Calculated properties

| Compound | Symmetry | Method | Result |
|---|---|---|---|
| tetragonal iron aluminate | I4$_{1}$/amd | DFT-HSE06 | maximum absolute local magnetic moment on Fe (atomic-sphere integration) 3.32 Bohr magnetons |
| orthorhombic RuAgO$_{3}$ | Pmmm | DFT-HSE06 | maximum absolute local magnetic moment on Ru (atomic-sphere integration) 1.35 Bohr magnetons; maximum absolute local magnetic moment on O (atomic-sphere integration) 0.18 Bohr magnetons; maximum absolute local magnetic moment on Ag (atomic-sphere integration) 0.18 Bohr magnetons |
| monoclinic ScNiBaTe$_{3}$ | C2/m | DFT-HSE06 | maximum absolute local magnetic moment on Ni (atomic-sphere integration) 0.93 Bohr magnetons |
| Cs3TeF8 | I-42m | DFT-HSE06 | maximum absolute local magnetic moment on Te (atomic-sphere integration) 0.18 Bohr magnetons |
| Mg30NiMnO32 | P4/mmm | DFT-HSE06 | maximum absolute local magnetic moment on Mn (atomic-sphere integration) 4.18 Bohr magnetons; maximum absolute local magnetic moment on Ni (atomic-sphere integration) 1.68 Bohr magnetons |
| triclinic V$_{4}$MgO$_{10}$ | P-1 | DFT-HSE06 | maximum absolute local magnetic moment on V (atomic-sphere integration) 0.74 Bohr magnetons |
| tetragonal VNi$_{2}$AgS$_{4}$ | P-42m | DFT-HSE06 | maximum absolute local magnetic moment on Ni (atomic-sphere integration) 0.93 Bohr magnetons; maximum absolute local magnetic moment on V (atomic-sphere integration) 0.28 Bohr magnetons |
| monoclinic UFr$_{2}$F$_{7}$ | C2/c | DFT-HSE06 | maximum absolute local magnetic moment on U (atomic-sphere integration) 0.87 Bohr magnetons |
| monoclinic MnRa$_{2}$Cl$_{6}$ | P2$_{1}$/c | DFT-HSE06 | maximum absolute local magnetic moment on Mn (atomic-sphere integration) 4.47 Bohr magnetons |
| triclinic NiP$_{2}$TeO$_{8}$ | P-1 | DFT-HSE06 | maximum absolute local magnetic moment on Ni (atomic-sphere integration) 1.69 Bohr magnetons |
| monoclinic copper(II) tetrafluoroborate | C2/m | DFT-HSE06 | maximum absolute local magnetic moment on Cu (atomic-sphere integration) 0.84 Bohr magnetons |
| Ba3ScU2O9 | Cm | DFT-HSE06 | maximum absolute local magnetic moment on U (atomic-sphere integration) 1.59 Bohr magnetons |